First-principles data

compound & space group & method & shear modulus (Hill average) [GPa] & Young's modulus (Hill average) [GPa] & elastic constant C11 [GPa] & elastic constant C12 [GPa] & elastic constant C13 [GPa] & elastic constant C33 [GPa] \\
\hline
SrInSiH & P3m1 & MACE-MPA-0 (machine-learned potential) & 30.26 & 76.11 & 102.9 & 35.41 & 31.08 & 76.04 \\